{"formula": "cubic NiNbSi", "sg": "#216", "case": "at 1.5 GPa", "xc": "LDA", "density of states within about 0.2 eV of the Fermi energy [states/eV per atom]": 0.890, "mean carrier speed at the Fermi energy [10⁵ m/s]": 3.258}
{"formula": "MoTaS4", "case": "sheet, on the lattice of TaMoSe4", "xc": "rev-vdW-DF2", "density of states within about 0.2 eV of the Fermi energy [states/eV per atom]": 0.399}
{"formula": "tetragonal Zr2CO", "sg": "#123", "xc": "PBEsol", "density of states within about 0.2 eV of the Fermi energy [states/eV per atom]": 0.359, "mean carrier speed at the Fermi energy [10⁵ m/s]": 7.500, "Hill-averaged shear modulus GH [GPa]": 139.6, "Hill-averaged Young's modulus [GPa]": 350.1, "C11 [GPa]": 405.7, "C12 [GPa]": 212.0}
{"formula": "WVO4", "sg": "Cmmm", "case": "+1% biaxial strain in the (010) plane, other dimensions held", "xc": "PBE", "density of states within about 0.2 eV of the Fermi energy [states/eV per atom]": 0.439, "spin polarization around the Fermi energy [%]": 67.29, "largest local spin magnetic moment μ_spin [μ_B]": 1.724, "ΔE vs. the undeformed cell [meV/atom]": 3.560, "mean in-plane stress (negative in compression) [GPa]": 5.588}